[HSE06 hybrid DFT] Sr2Sb (#139), (100) facet, 12.4 Å film: work function Φ = 2.61 eV
[DFT (PBEsol)] RhAl4Ge (#141), (110) facet, 8.4 Å film: work function Φ = 4.39 eV